Simulation summary

With r²SCAN+rVV10, we obtain for the (101) surface plane of tetragonal ordered CdGe0.5Si0.5As2 (#82) a surface energy σ of 0.82 J m⁻². Calculations on the (30-31) surface plane of trigonal V3GaSi5 (#152) with r²SCAN yield a surface energy σ of 1.99 J m⁻². Calculations on the (100) surface of Mg6SnO8 (P4332) with r²SCAN yield a surface energy σ of 1.10 J m⁻². Calculations on the (100) surface plane of cubic ordered GaAs0.75P0.25 (#215) with r²SCAN+rVV10 yield a surface energy σ of 1.24 J m⁻². Calculations on the (001) surface plane of triclinic CaY6TcSi8O28 (#1) with r²SCAN (remark: may be polar) yield a surface energy σ of 1.14 J m⁻². Calculations on the (010) surface plane of orthorhombic Tl3VO4 (#44) with r²SCAN+rVV10 yield a surface energy σ of 0.42 J m⁻². With r²SCAN, we obtain for the (101) surface plane of monoclinic Zr2Mo2C3 (#12) a surface energy σ of 2.22 J m⁻². Calculations on the (10-11) surface plane of hexagonal ErCo3Si2 (#194) (no spin) with r²SCAN yield a surface energy σ of 2.44 J m⁻². With r²SCAN+rVV10, we obtain for the (201) surface plane of tetragonal Be2GeTe4 (#112) (remark: perhaps lowered by a distortion) a surface energy σ of 0.58 J m⁻². With r²SCAN, we obtain for the (101) surface plane of tetragonal CsSr3Zn3Si20 (#131) a surface energy σ of 0.93 J m⁻². Calculations on the (11-21) surface plane of trigonal Na3Ge3SbSi2O14 (#150) with r²SCAN (remark: may be polar) yield a surface energy σ of 1.29 J m⁻². Calculations on the (10-10) surface plane of hexagonal Mn3Sn (#194) with r²SCAN yield a surface energy σ of 1.04 J m⁻². Calculations on the (11-21) surface plane of hexagonal La3Mg3Ni2Al (#189) (no spin) with GGA-PBEsol yield a surface energy σ of 0.97 J m⁻². With r²SCAN+rVV10, we obtain for the (0001) surface of SrLa2O4 (P3m1) a surface energy σ of 0.51 J m⁻². Calculations on the (100) surface of HfTi3C4 (Pm-3m) with r²SCAN yield a surface energy σ of 1.75 J m⁻². With r²SCAN+rVV10, we obtain for the (010) surface of K19BaO(CN2)8F3 (C2) a surface energy σ of 0.32 J m⁻². With r²SCAN+rVV10, we obtain for the (01-18) surface plane of rhombohedral InOCl (#160) (remark: may be polar) a surface energy σ of 0.54 J m⁻². Calculations on the (001) surface plane of tetragonal BaPd4Al2Si2 (#123) (another cut) with r²SCAN yield a surface energy σ of 1.05 J m⁻². Calculations on the (21-30) surface plane of hexagonal IrBe3 (#194) with r²SCAN yield a surface energy σ of 1.80 J m⁻². Calculations on the (061) surface plane of orthorhombic MgAl3SnN5 (#20) with r²SCAN yield a surface energy σ of 2.29 J m⁻². With r²SCAN, we obtain for the (110) surface plane of tetragonal LuCu16B15S32 (#81) a surface energy σ of 0.32 J m⁻². With r²SCAN, we obtain for the (1-10) surface plane of triclinic K3Na3LiAl3Ge2O12 (#1) (remark: perhaps lowered by a distortion) a surface energy σ of 0.94 J m⁻². With r²SCAN, we obtain for the (11-20) surface plane of hexagonal Hf3GeB4 (#187) a surface energy σ of 2.66 J m⁻². Calculations on the (11-26) surface plane of rhombohedral ordered Ga0.5Al0.5F3 (#148) with r²SCAN yield a surface energy σ of 1.04 J m⁻².